Simulation summary

compound; space group; case; theory; remark; result
ordered W0.75Mo0.25Si2; #65; -; vdW-DF-cx; -; D(E) averaged from about 0.4 eV below to about 0.4 eV above E_F 0.124 states/eV per atom
KO; P-62m; N substituting for O (site 1 of 2), 1 in 18; PBE; -; "length of lattice vector a 7.150 Å; unit-cell parameter c 5.152 Å; mean distance between the dopant and the closest atom 1.404 Å; ΔV/V (per-atom volumes) 0.789 %"
monoclinic Ga2O3; -; (100) face, 6.1 Å thick; PBE+D3; -; ionisation energy 7.1 eV
La3Mg; #221; (111) face, 14.5 Å thick; optB88-vdW; doubtful; D(E) averaged from about 0.2 eV below to about 0.2 eV above E_F 1.343 states/eV per atom
CsPbCl2F; #65; -; PBE; -; volume 33 Å³ per atom
Ga5AlSb6; #21; Si_{Sb} center (next to 1 Al and 3 Ga), x_Si = 16.7%; PBEsol; -; "length of lattice vector a 6.038 Å; unit-cell edge length b 18.09 Å; unit-cell parameter c 6.009 Å; average distance from the dopant site to its 4 nearest neighbors 2.426 Å; ΔV/V (per-atom volumes) -4.600 %"
In2AlAs3; #6; -; PBEsol; doubtful: the gap is so narrow that the bands may be inverted; hole effective mass (harmonic mean over directions) 0.057 mₑ
TaMoS3Se; #156; P_{S} center (site 1 of 3), on 1 of 12 sublattice sites; r²SCAN+D3(BJ); -; D(E) averaged from about 0.4 eV below to about 0.4 eV above E_F 0.327 states/eV per atom